Calculated properties

GGA-PBEsol predicts that Li₅C₉PO₁₀ (space group Cm) (pair in the middle configuration) has an energy of the pair relative to the two isolated defects of -1.442 eV.
mBEEF gives CaHf5Al2N2 (space group P1) (close pair) (remark: doubtful: it includes the strain energy of another functional's geometry) an energy of the pair relative to the two isolated defects of -0.134 eV.
GGA-PBEsol predicts that Rb4Ag2As2SeS7 (space group P1) (far pair) has an energy of the pair relative to the two isolated defects of -0.004 eV.
r2SCAN+D4 predicts that Ag₂Cd₄Tl₂S₇Cl (space group Cm) (long dopant–dopant distance) (remark: doubtful: it includes the strain energy of another functional's geometry) has an energy of the pair relative to the two isolated defects of -0.413 eV.
PET-MAD-S 1.6 (machine-learned potential) gives Ir4ZnSn7 (space group Fd-3m) (far pair) an energy of the pair relative to the two isolated defects of -0.097 eV.
PET-OMat-S (machine-learned potential) gives Ba₃CaRu₂O₈Cl (space group P1) (long dopant–dopant distance) an energy of the pair relative to the two isolated defects of -0.119 eV.
BEEF-vdW predicts that Sr8Cu7Pd (space group Pmm2) (middle pair) (remark: doubtful: it includes the strain energy of another functional's geometry) has an energy of the pair relative to the two isolated defects of 0.061 eV.
r2SCAN+rVV10 predicts that Ga6Al2P2SiSb5 (space group P1) (close pair) (remark: doubtful: the reference from which the result counts may be unsound) has an energy of the pair relative to the two isolated defects of 0.186 eV.
r2SCAN+D3(BJ) gives TiSn₃SAsSe₆ (space group Pm) (pair in the middle configuration) (remark: doubtful: it includes the strain energy of another functional's geometry) an energy of the pair relative to the two isolated defects of -0.474 eV.
r2SCAN+SOC predicts that Ag₉AuSn₄ (space group P1) (pair in the middle configuration) (remark: doubtful: it includes the strain energy of another functional's geometry) has an energy of the pair relative to the two isolated defects of -0.008 eV.
SCAN+rVV10 gives In₂CdGa₅Se₆S₂ (space group Cm) (pair in the middle configuration) (remark: doubtful: it includes the strain energy of another functional's geometry) an energy of the pair relative to the two isolated defects of 0.152 eV.
PET-MAD-S 1.6 (machine-learned potential) predicts that Hg₇ZnAsTe₇ (space group P1) (small pair separation) (remark: doubtful: the cell, or its vacuum, may be too small for this result) has an energy of the pair relative to the two isolated defects of 0.155 eV.
HSE gives Ti4TaW13 (space group Cm) (far pair) (remark: doubtful: it includes the strain energy of another functional's geometry) an energy of the pair relative to the two isolated defects of 0.036 eV.
r²SCAN predicts that Ir4SnP11 (space group Pmm2) (close pair) has an energy of the pair relative to the two isolated defects of 0.081 eV.
PET-OMat-S (machine-learned potential) gives Ga8As5SeSb2 (space group C2) (far pair) an energy of the pair relative to the two isolated defects of 0.304 eV.
r2SCAN+D3(BJ)-ATM predicts that Mo10B5C (space group P2) (close pair) (remark: doubtful: it includes the strain energy of another functional's geometry) has an energy of the pair relative to the two isolated defects of -0.369 eV.